Within PBEsol, Sc₈Si₄Te₃Se in #166 is found to have a volume of 21.6 Å³/atom.

InAgSTe in #9 was studied in HSE06, where its volume equals 29.1 Å³/atom.

Within HSE06, Bi₂NiRuTi₂ in #122 is found to have a volume of 19.0 Å³/atom.

Within PBEsol, Mg₂Fr₄Se₃S in #8 is found to have a volume of 36.6 Å³/atom.

Within r2SCAN, Be2Si2AsP3 in Pm is found to have a volume of 17.2 Å³/atom.

Within SevenNet-l3i5 (machine-learned potential), FeCsI₃ in #12 is found to have a volume of 49.3 Å³/atom.

Sn₆Cu₄AuCo in #164 was studied in MACE-MPA-0 (machine-learned potential), where its volume equals 19.6 Å³/atom.

Sb₆S₄Te₅ in #12 was studied in r2SCAN+D3(BJ), where its volume equals 29.0 Å³/atom.

Within r2SCAN+D3(BJ), AuCaSr₂ in #62 is found to have a volume of 37.4 Å³/atom.

Ga₂SeSTe in #9 was studied in r2SCAN, where its volume equals 27.5 Å³/atom.

Within PBEsol, Ba2MgF6 in I4/mmm is found to have a volume of 14.6 Å³/atom.

YInSe2S in Cm was studied in HSE06+D3, where its volume equals 27.7 Å³/atom.

Within SevenNet-l3i5 (machine-learned potential), La₄B₂O₅ in #12 is found to have a volume of 14.5 Å³/atom.

Within r2SCAN, Ga₅AsNSb₃ in #8 is found to have a volume of 23.3 Å³/atom.

Within PBEsol, SiGe in #12 is found to have a volume of 21.4 Å³/atom.

Gd2Pd4SiGe3 in Amm2 was studied in SevenNet-0 (machine-learned potential), where its volume equals 18.5 Å³/atom.